formula & space group & method & result \\
\hline
FrBaVSe4 & P21/m & r2SCAN+rVV10 & energy above hull (E_hull) 0.0 meV/atom; theoretical density 5.18 g/cm3; formation enthalpy with spin-orbit coupling -1.481 eV atom⁻¹ \\
VRu2Ir & P1 & r2SCAN & E_form -0.28 eV atom⁻¹ \\
Ni6Sr3Sb4As2 & Immm, no. 71 & HSE06 & calculated Eg 0.00 eV \\
URb2Se2Br2 & I4/mmm, no. 139 & r2SCAN+rVV10 & magnitude of the U spin magnetic moment with spin-orbit coupling 1.81 μ_B \\